Simulation summary

We ran an independent-particle absorption spectrum (r2SCAN, shifted to G0W0's gap) on BeCd4S5 (space group I-4, #82) and found that its theoretical maximum solar cell efficiency for a film 30 nm thick is 1.18 %, its calculated absorption onset offset E_onset − Eg is 0.02 eV, its birefringence at 589 nm is 0.009 and its refractive index at a wavelength of 589 nm is 2.36.